At the r2SCAN level, a (01-12)-oriented trigonal AlCo2 surface (No. 164) shows a surface energy of 2.2 J m-2. According to r2SCAN, the (110) surface of ScZnGa2 (P4/mmm) has a surface energy of 1.4 J m-2.